Simulation summary

Ca2Cu4In3 (space group Cmce) by r²SCAN → average Bader volume per Ca atom 14.4 Å³, average Bader volume per Cu atom 18.6 Å³, average Bader volume per In atom 24.5 Å³